{"formula": "molecular O₂ trapped interstitially in an amorphous In/Ga/Zn oxide, In:Ga:Zn = 2:1:1", "case": "at a site beside a void where it rests at charge 0 as a triplet O2 molecule, with O bonded to no metal, and O bonded to Zn at 2.38 Å, In at 2.63 Å", "xc": "HISS", "remark": "a learned potential made the glass; not checked against measurements, and a related check on crystals missed; one site in one model", "transition level ε(2−/0) measured down from the CBM [eV]": 1.15, "transition level ε(−/0) measured down from the CBM [eV]": 0.97, "transition level ε(2−/−) measured down from the CBM [eV]": 1.33}
{"formula": "clean NiSi(010) surface (indexed in Pnma with b as the shortest axis)", "case": "N atom (bonded to 2 H and N) of intact adsorbed N2H4, coverage 0.89 per nm²", "xc": "r2SCAN ΔSCF on r2SCAN+rVV10 geometries", "remark": "its lab check passed, but had no case like this; the thin slab distorts; the surface is metastable, as it has a lower form; at best metastable, as a reacted form is lower", "Fermi-referenced N 1s XPS binding energy calibrated to a single measured peak [eV]": 400.09}
{"formula": "gas-phase reaction BH2Ph → BH2 + Ph", "xc": "CCSD(T)//PBE0-D3(BJ)", "remark": "not checked against measurements", "BDE_298 [kJ mol⁻¹]": 499.5}
{"formula": "free-standing single layer of 1T-SnSe₂ with one adsorbed fluorine atom", "xc": "r2SCAN+rVV10+SOC", "remark": "the same atoms are lower as another defect; such values missed their lab check", "transition level ε(+/2+) measured from the VBM [eV]": -0.36, "transition level ε(+/2+) measured down from the CBM [eV]": 1.44, "(+2/+1) charge transition level relative to the vacuum level [eV]": -6.65, "transition level ε(0/+) measured from the VBM [eV]": 0.36, "transition level ε(0/+) measured down from the CBM [eV]": 0.72, "(+1/0) charge transition level relative to the vacuum level [eV]": -5.94}
{"formula": "amorphous Si₃N₄ with 4.3×10¹⁴ cm⁻² NH₂ and 4.3×10¹⁴ cm⁻² NH", "case": "reaction Mo(CO)6 → Mo(CO)5* + CO at a full inhibitor layer of HCOOH (bound by HCOOH + NH2* → CHO2* + NH3; 4.3 per nm²), less one molecule per cell,, 1.16 nm² cell", "xc": "r2SCAN+rVV10", "remark": "one patch of a glass that a learned potential made; the slab has a lower form", "d(Mo–N) of the reacting pair at the TS [Å]": 2.95, "d(Mo–C) of the reacting pair at the TS [Å]": 2.83}
{"formula": "rutile-phase TiO₂", "case": "(100) film at +3% biaxial strain, space group Pnn2", "xc": "r2SCAN+rVV10", "remark": "not checked against measurements", "oxygen character of the valence-band-edge states": 0.97, "proportion of the conduction band edge derived from titanium states": 0.96}
{"formula": "amorphous In-Zn-O with In:Zn = 1:2", "case": "Zn atom (bonded to 4 O and 1 H; to 4 O without the defect; 1.74 Å from the defect) at an O vacancy holding two H (charge 0; as two H on metals; the missing O was bonded to 4 In; nearest metals In at 2.3 Å, In at 2.6 Å, In at 2.6 Å, In at 2.8 Å and Zn at 3.0 Å)", "xc": "r2SCAN", "remark": "such values missed their lab check; a learned potential made the glass", "zinc-67 quadrupolar coupling C_Q [MHz]": -13.5, "quadrupole asymmetry parameter η": 0.63}
{"formula": "methylated amorphous SiO₂ as a model for SiOCH, with 2.8 Si–CH₃ nm⁻² and 1.4 OH nm⁻²", "case": "reaction O-H* + Al(iBu)3 → O-Al(iBu)2* + isobutane (Al(iBu)3 = triisobutylaluminium), 1.45 nm² cell, gas at 10 Pa", "xc": "transition-state theory on ωB97M-V//r2SCAN+rVV10", "remark": "r2SCAN+rVV10 missed its lab check on sticking probabilities; crowded by its periodic images; one patch of a glass that a learned potential made; the slab may have a lower form", "Arrhenius activation energy for reaction from the adsorbed state (250 °C) [eV]": 0.36, "log10 of the first-order rate constant for reaction of the adsorbed species, in s⁻¹, at 250 °C": 9.6}
{"formula": "zinc blende InP", "sg": "F4̄3m, cubic", "case": "phosphorus–indium divacancy, charge +1, spin 1/2, about Cs symmetry, nucleus: In with 4 P at 2.52 to 2.62 Å, 6.36 Å from the atom with the most spin, mean of 2 alike", "xc": "DD-PBE0 on HSE06 geometries", "Voronoi spin population of the atom [electrons]": 0.008}
{"formula": "gaseous Co(allyl)(CO)3", "case": "name: (allyl)tricarbonylcobalt", "xc": "B2GP-PLYP-D3(BJ)//ωB97X-D3(BJ)", "remark": "not checked against measurements; the double hybrid and the other functionals disagree; spin-contaminated", "VIE [eV]": 9.09, "adiabatic ionization potential [eV]": 8.72, "adiabatic electron affinity (AEA) for forming the rearranged anion [eV]": -1.00}
{"formula": "Sb-substituted wurtzite AlN (4.17% cation-site substitution)", "case": "stress-free, one quasi-random Al46Sb2N48 cell, single domain", "xc": "r2SCAN+rVV10", "remark": "not checked against measurements", "33 component of the piezoelectric stress tensor e [C/m²]": 1.07, "31 component of the piezoelectric stress tensor e [C/m²]": -0.49, "15 component of the piezoelectric stress tensor e [C/m²]": -0.18, "clamped-film piezoelectric coefficient e31,f [C/m²]": -0.80}
{"formula": "monoclinic (P21/c) Hf0.5Zr0.5O2 with N on 3.12% of the anion sites and compensating vacancies on 1.56% of the O sites", "case": "clamped to the polar phase's (001) plane at +2% biaxial strain, in its own lowest orientation, one quasi-random Hf16Zr16O61N2 cell", "xc": "HSE06 on r2SCAN+rVV10 geometries", "remark": "not checked against measurements", "calculated VBM–CBM gap (counting any defect levels) [eV]": 4.92}
{"formula": "surface reaction SiF₂CH₃(a) → CH₃(a) + SiF₂(a) over Ni-terminated Ni₂Si(100) (δ phase, axes b < a < c)", "xc": "harmonic transition-state theory on optB88-vdW//rev-vdW-DF2", "remark": "the same calculation in rev-vdW-DF2 missed its lab check on barriers; no saddle was found on the path", "log10(kf/s⁻¹) at 200 °C": 8.1, "log10(kf/s⁻¹) at 300 °C": 9.1, "log10(kf/s⁻¹) at 400 °C": 9.9, "log10(k_rev/s⁻¹) at 300 °C, per site at unit coverages": 12.1}
{"formula": "single Mn atom on freestanding 1H-NbS₂ monolayer with one S vacancy in the top S layer", "xc": "r2SCAN+rVV10 on rev-vdW-DF2 geometries", "remark": "this method missed its lab check; noisy, as this method makes the sheet falsely magnetic", "E_sheet + E_free atom − E_sheet+atom at the most stable site [eV]": 3.45, "saddle-point energy for passing through, measured from the free-atom limit [eV]": -0.77, "most favorable site energy, adatom on the perfect sheet as reference [eV]": 0.27, "energy change from an adatom on the pristine sheet to the transition state for crossing the sheet [eV]": 2.94}
{"formula": "GeSi₃", "sg": "P4̄m2, tetragonal", "case": "zinc incorporated on the germanium sublattice, an ordered alloy, with the pure elements as reservoirs", "xc": "r2SCAN with HSE06 band edges", "remark": "not checked against measurements", "formation energy with the Fermi level at midgap [eV]": 1.96, "preferred defect charge q with the electron chemical potential at mid-gap [e]": -2}
{"formula": "wurtzite-type AlN doped with hafnium on 4.17% of the cation sites and carbon on 4.17% of the anion sites", "case": "stress-free, one quasi-random Al46Hf2C2N46 cell, uniform polarization reversal through the layered hexagonal structure", "xc": "r2SCAN+rVV10", "remark": "not checked against measurements", "ferroelectric switching barrier [meV per formula unit]": 205.2, "ΔE between final and initial polarization states, E_final − E_initial, with dopants kept on their original sites [meV per formula unit]": 7.3, "Ps = ΔP/2 along the c axis [μC/cm2]": 129.7}
{"formula": "gas-phase ion-pair formation e⁻ + InH3(SMe2) → InH3⁻ + Me2S⁺ + e⁻", "xc": "PBE0-D3(BJ)//ωB97X-D3(BJ)", "remark": "not checked against measurements", "thermochemical threshold Eth(0 K) [eV]": 8.54}
{"formula": "wurtzite-phase ZnO (101̄0) surface without adsorbates", "case": "etch step COF2(g) → COF (on 1 O and 1 Zn) + F (on 2 Zn) (COF2 breaking its C-F bond), 1.34 nm² cell", "xc": "r2SCAN+rVV10", "remark": "the path starts from an adduct", "vibrational zero-point correction to ΔE_ads of the unreacted molecule [eV]": 0.04}
{"formula": "P42/nmc tetragonal Hf₀.₅Zr₀.₅O₂:(Y,H), Y on 3.12% of cation sites, H on 1.56% of anion sites", "case": "stress-free, one quasi-random Zr16Hf15YO63H cell", "xc": "r2SCAN", "remark": "not checked against measurements", "average ion-clamped dielectric constant ε∞": 4.90}
{"formula": "tetragonal (P42/nmc) ZrO2 with Pb on 6.25% of the cation sites and compensating vacancies on 3.12% of the O sites", "case": "stress-free, one quasi-random Zr30Pb2O62 cell", "xc": "PBEsol", "remark": "not checked against measurements; the tetragonal cell is distorted, and is tetragonal only on average", "average ion-clamped dielectric constant ε∞": 5.67}
{"formula": "amorphous In-Ga-Zn oxide (In:Ga:Zn = 1:3:2)", "case": "O atom (neighbours Ga at 1.84 Å (which has 4 O), Ga at 1.85 Å (4 O), Zn at 1.97 Å (4 O)), defect-free, quenched sample 2, 1 eV broadening, energy scale calibrated to ZnO's measured peak", "xc": "r2SCAN with half a core hole", "remark": "not checked against measurements; a learned potential made the glass", "O K-edge absorption cross section at the 1st of 2 peaks [Mb]": 1.47, "maximum cross-section σ_max of O K-edge absorption peak 2 of 2 [Mb]": 1.22}
{"formula": "Ru/TiN(111) (single adatom, 1 ML NH adsorbed at next-layer N sites)", "xc": "rev-vdW-DF2", "remark": "the same calculation in r2SCAN+rVV10 missed its lab check on barriers; the adatom is metastable, as it's lower once it enters or rearranges the surface; it may sink or react before it hops; it has partly or wholly broken a bond of the surface; an idealized termination", "lowest-barrier direction's hop activation energy [eV]": 1.525}
{"formula": "HF adsorbed on Si(100)-(2×1), with one Br on each dimer atom", "case": "coverage 0.85 per nm², intact", "xc": "r2SCAN+rVV10", "net QTAIM charge of the adsorbate [e]": -0.08, "adsorption-induced vacuum level shift [eV]": -0.11}
{"formula": "monoclinic (P21/c) ZrO2 with Y on 12.5% of the cation sites and compensating vacancies on 3.12% of the O sites, with the dopants filling adjacent cation planes in turn, normal to the polar phase's a axis", "case": "stress-free, Zr28Y4O62 cell", "xc": "r2SCAN+rVV10", "minimum pseudocubic lattice parameter [Å]": 5.185, "second-longest pseudocubic lattice parameter [Å]": 5.228, "longest pseudocubic lattice parameter [Å]": 5.340}
{"formula": "reaction ZrCl₂I(g) → ZrClI(g) + Cl(g)", "xc": "r2SCAN-D4//ωB97X-D3(BJ)", "remark": "not checked against measurements", "bond dissociation energy (BDE) at 0 K [eV]": 5.26}
{"formula": "TaN", "sg": "P6̄m2, hexagonal", "case": "Cu impurity, rich limits set by the pure elements or spontaneous vacancies, ignoring other compounds", "xc": "RPBE on r2SCAN geometries", "remark": "the same calculation in r2SCAN missed its lab check; may not be converged with the cell's size; this route is in doubt", "activation energy for N-vacancy-mediated diffusion at equilibrium under Ta-rich conditions, referenced to the most stable site [eV]": 6.77, "activation energy for N-vacancy-mediated diffusion at equilibrium under N-rich conditions, referenced to the most stable site [eV]": 12.44}
{"formula": "gas-phase ion-pair formation e⁻ + GaHMeCl → GaHMe⁺ + Cl⁻ + e⁻", "xc": "CCSD(T)//ωB97X-D3(BJ)", "remark": "not checked against measurements", "thermochemical threshold Eth(0 K) [eV]": 7.57}
{"formula": "4H-SiC", "case": "magnesium incorporated on the silicon sublattice, on the quasi-cubic site of Si, net spin 1 μB at charge -1 and 0 μB at charge -2", "xc": "DD-r2SCAN", "remark": "from an extrapolated curve; such barriers missed their lab check, and real ones can be far lower", "classical hole trapping barrier from configuration-coordinate potential energy curves, defect charge -2 before capture [eV]": 0.88}
{"formula": "SiH₂I₂ on bare beta-Ga₂O₃(010)", "case": "coverage 0.73 per nm², intact", "xc": "r2SCAN+rVV10", "remark": "partly dissociated, with a bond stretched by over 18%; the surface is metastable, as it has a lower form; at best metastable, as a reacted form is lower in r2SCAN+rVV10", "adsorption-induced deformation energy of the surface [eV]": 1.84, "E_def(adsorbate) [eV]": 3.11, "adsorbate-slab interaction energy, excluding deformation energies [eV]": -6.93, "non-local dispersion part of the adsorption energy [eV]": -0.51, "adsorption ΔZPE [eV]": 0.05, "ω_max of the adsorbate (harmonic) [1/cm]": 2341}
{"formula": "GeH4 adsorbed on bare bixbyite In2O3(111)", "case": "coverage 0.56 per nm², intact", "xc": "r2SCAN+rVV10", "remark": "at best metastable, as a reacted form is lower in r2SCAN+rVV10", "net QTAIM charge of the adsorbate [e]": 0.05, "adsorption-induced vacuum level shift [eV]": -0.27}
{"formula": "isolated Cu adatom at an Si-alloyed A-type step edge on Cu(111) (Si in alternate edge sites)", "xc": "transition-state theory on RPBE with r2SCAN+rVV10's prefactor", "remark": "the same calculation in r2SCAN+rVV10 missed its lab check on barriers; the added element's arrangement is assumed", "single-path hop rate of a step-attached adatom along the step foot at 25 °C [s⁻¹]": 1.8e+06, "single-path hop rate of a step-attached adatom along the step foot at 100 °C [s⁻¹]": 3.4e+07, "single-path hop rate of a step-attached adatom along the step foot at 250 °C [s⁻¹]": 9.8e+08, "single-path hop rate of a step-attached adatom along the step foot at 400 °C [s⁻¹]": 6.3e+09}
{"formula": "gaseous GeMe3(SMe)", "case": "name: (methanethiolato)trimethylgermane", "xc": "ωB97X-D3(BJ)", "zero-point vibrational energy [eV]": 4.081}